formula, space group, method, energy above hull [meV/atom], cohesive energy [eV/atom], density [g/cm³], formation energy with spin-orbit coupling [eV/atom]
NaSbTeO6, No. 163, r2SCAN, 0.0, 4.01, 5.06, -1.454